First-principles data

crystal & case & functional & remark & log₁₀(k_−1/s⁻¹), reverse step, per site with θ = 1 for each reacting adsorbate, T = 300 °C \\
\hline
the reaction Si2H6* → SiH3SiH2* + H* on Ru/Si-terminated CsCl-type RuSi(110) precovered with 7.2 Cl per nm² & 0.97 nm² cell & harmonic transition-state theory on optB88-vdW//rev-vdW-DF2 & the same calculation in rev-vdW-DF2 missed its lab check on clean surfaces' barriers; the surface itself rearranges; an adsorbate has partly split; the layer rearranges into a higher form than its reference, and a lower one may exist & 10.1 \\